Simulation summary

At the r2SCAN level, a neutral S-on-Co antisite in ZnCo2S4 (Fd-3m) (28-atom cell) shows a total magnetic moment per cell of 1 Bohr magnetons and a maximum local spin moment of 0.335 Bohr magnetons. According to PBE, Al substituting for Si in B20 CoSi (P213) (1 in 16) (remark: doubtful) has a total magnetic moment per cell of 0.355 Bohr magnetons and a maximum local spin moment of 0.031 Bohr magnetons. According to LDA (VWN), N substituting for O (N(O)) (site 2 of 2) in trigonal ScCu2InO4 (P-3m1, no. 164) (25% N-doped) (remark: doubtful: the moment doesn't fit the electron count, so bands are partly filled on this k-mesh) has a total magnetic moment per cell of 0.742 Bohr magnetons and a maximum local spin moment of 0.270 Bohr magnetons. At the revPBE+D3 level, P substituting for Se (P(Se)) (site 2 of 2) in trigonal Ga4TeSe2S (P3m1, no. 156) (12.5% P-doped) (remark: doubtful) shows a total magnetic moment per cell of 0.080 Bohr magnetons and a maximum local spin moment of 0.017 Bohr magnetons. According to PBE+D3(BJ), Sb substituting for S (next to 3 Ga) in InGaSSe (P3m1) (12.5% Sb) (remark: doubtful: the moment doesn't fit the electron count, so bands are partly filled on this k-mesh) has a total magnetic moment per cell of 0.561 Bohr magnetons and a maximum local spin moment of 0.058 Bohr magnetons. At the LDA level, a neutral missing H atom (v(H)) in inverse perovskite lithium strontium hydride (simulation box of 40 atoms) shows a total magnetic moment per cell of 0.998 Bohr magnetons and a maximum local spin moment of 0.132 Bohr magnetons. According to PBEsol, a neutral missing Al atom (v(Al)) (site 2 of 2) in rhombohedral tetraaluminium tricarbide (simulation box of 28 atoms) (remark: doubtful) has a total magnetic moment per cell of 0.302 Bohr magnetons and a maximum local spin moment of 0.059 Bohr magnetons. According to PBE+D3(BJ), Bi substituting for Mo (Bi(Mo)) (next to 6 S) in trigonal molybdenum sulfoselenide (P-3m1, no. 164) (1-in-12 replacement) (remark: doubtful) has a total magnetic moment per cell of 0.150 Bohr magnetons and a maximum local spin moment of 0.045 Bohr magnetons. At the PBE level, a neutral missing Ge atom (v(Ge)) (6-fold site) in cubic spinel trigermanium tetranitride (simulation box of 28 atoms) (remark: doubtful: the moment doesn't fit the electron count, so bands are partly filled on this k-mesh) shows a total magnetic moment per cell of 0.917 Bohr magnetons and a maximum local spin moment of 0.099 Bohr magnetons. At the PBE+D3(BJ) level, a neutral missing P atom (v(P)) (site 1 of 3) in trigonal Ga2NP (P3m1, no. 156) (simulation box of 36 atoms) (remark: doubtful: the moment doesn't fit the electron count, so bands are partly filled on this k-mesh) shows a total magnetic moment per cell of 0.876 Bohr magnetons and a maximum local spin moment of 0.332 Bohr magnetons. At the WC level, a neutral Cr vacancy in O3-type NaCrS2 (R-3m) (28-atom cell) shows a total magnetic moment per cell of 15 Bohr magnetons and a maximum local spin moment of 2.845 Bohr magnetons. According to PBE, Zr substituting for Ti in TiTaNi4 (F-43m) (1 in 4) (remark: doubtful) has a total magnetic moment per cell of 2.769 Bohr magnetons and a maximum local spin moment of 0.287 Bohr magnetons. According to PBE, Fe substituting for Zn (site 2 of 2) in Mg3CdZn2O6 (P3m1) (1 in 6) (remark: doubtful: the moment doesn't fit the electron count, so bands are partly filled on this k-mesh) has a total magnetic moment per cell of 4.124 Bohr magnetons and a maximum local spin moment of 3.631 Bohr magnetons. At the revPBE level, N substituting for O (N(O)) (site 3 of 4) in orthorhombic HfSn3O8 (Pmmm, no. 47) (1-in-16 replacement) shows a total magnetic moment per cell of 1 Bohr magnetons and a maximum local spin moment of 0.760 Bohr magnetons. According to PBE+D3(BJ), a neutral missing W atom (v(W)) (site 4 of 4) in trigonal W4S7Se (P3m1, no. 156) (simulation box of 48 atoms) (remark: doubtful) has a total magnetic moment per cell of 0.123 Bohr magnetons and a maximum local spin moment of 0.014 Bohr magnetons. According to PBEsol, Au substituting for Ni (Au(Ni)) in half-Heusler LuNiSb (1-in-8 replacement) (remark: doubtful) has a total magnetic moment per cell of 0.235 Bohr magnetons and a maximum local spin moment of 0.017 Bohr magnetons.